Calculated properties

When ordered Ta₀.₅Nb₀.₅Ru₂ (P3̄m1, no. 164) is calculated with HSE06 hybrid DFT, the average DOS within approximately ±0.4 eV of the Fermi level is 0.755 states/eV per atom. We ran HSE06 hybrid DFT on Au₆Sn₂Bi₃Sb (Amm2, no. 38) (-1.6% uniaxial strain along [001]) and found that its average DOS within approximately ±0.4 eV of the Fermi level is 0.372 states/eV per atom, its E_strain is 2.062 meV/atom and its uniaxial stress (tension positive) is -1.651 GPa. When KBaMo6Se6 (P-6) is calculated with optB88-vdW, the average DOS within approximately ±0.4 eV of the Fermi level is 0.304 states/eV per atom. When Mn₄SnSe₈ (R3̄m, no. 166) (no spin) is calculated with rMS-RPBEl, the average DOS within approximately ±0.4 eV of the Fermi level is 1.469 states/eV per atom. We ran r2SCAN meta-GGA on ordered NbPdSi₀.₇₅Ge₀.₂₅ (Pm, no. 6) (-1.2% uniaxial strain along [010]) and found that its average DOS within approximately ±0.4 eV of the Fermi level is 0.529 states/eV per atom, its E_strain is 0.877 meV/atom and its uniaxial stress (tension positive) is -1.598 GPa. We ran DFT (PBEsol) on VNbO₄ (Cmm2, no. 35) (spins 120° spiral) and found that its average DOS within approximately ±0.4 eV of the Fermi level is 0.640 states/eV per atom, its maximum atom-resolved spin moment is 1.348 μB and its E − E(FM start) is 69.98 meV per V atom. We ran r2SCAN meta-GGA on Sc₂CoIn₈ (P4/mmm, no. 123) and found that its average DOS within approximately ±0.4 eV of the Fermi level is 0.421 states/eV per atom. We ran r2SCAN meta-GGA on Ga₅B₃N₇P (P3m1, no. 156) and found that its average DOS within approximately ±0.4 eV of the Fermi level is 0.094 states/eV per atom. When Hf4Zr4Mo3WIr4 (P-43m) (+1.5% biaxial strain in the (001) plane) is calculated with r2SCAN+SOC, the average DOS within approximately ±0.4 eV of the Fermi level is 0.769 states/eV per atom, the E_strain is 8.985 meV/atom and the average of the two in-plane principal stresses (tension taken as positive) is 5.322 GPa. When Hf6Zn4CdSi (Cmmm) is calculated with DFT-LDA, the average DOS within approximately ±0.4 eV of the Fermi level is 0.726 states/eV per atom. When W4MoGe3 (I4/mcm) is calculated with HSE06 hybrid DFT, the average DOS within approximately ±0.4 eV of the Fermi level is 0.449 states/eV per atom. We ran r2SCAN meta-GGA on ordered NiGeTe₀.₅Se₀.₅ (P2₁, no. 4) (on the lattice of Pt2Ge2TeSe) and found that its average DOS within approximately ±0.4 eV of the Fermi level is 0.382 states/eV per atom.